DFT results

HSE06 hybrid DFT gives triclinic AgNi2TeO6 in P1, #1 (remark: without scattering by spins, k-mesh untested) a lattice thermal conductivity along the a axis at room temperature from the Boltzmann transport equation with HSE06 of 6.86 W/(m K), a κph,b (300 K, HSE06 BTE) of 5.71 W/(m K), a lattice thermal cond. κ_latt ∥ c (T = 300 K, HSE06, Boltzmann eq.) of 5.88 W/(m K), a HSE06-BTE average κ_lat at room temperature with no isotope scattering of 5.71 W/(m K) and a lattice thermal conductivity along the most conductive direction at room temperature from the Boltzmann transport equation with HSE06 of 6.96 W/(m K).

HSE06+D3 predicts that tetragonal BeSnSb2 in I-42d, #122 has an enthalpy of formation of 0.0 eV/atom.

strained cells' levels (r²SCAN, without spin-orbit coupling) predicts that rhombohedral Bi2TeS2 in R3m, #160 (temperature: 900, bands: hse06, carriers: holes, doping: 19) has a hole deformation potential of 3.5 eV.

r²SCAN, from the elastic constants predicts that orthorhombic IrPTe in Pca2_1, #29 has a polycrystalline P-wave velocity VP of 5.48 km s⁻¹, a vt (polycrystal) of 3.27 km s⁻¹ and an elastic Debye temperature of 405 K.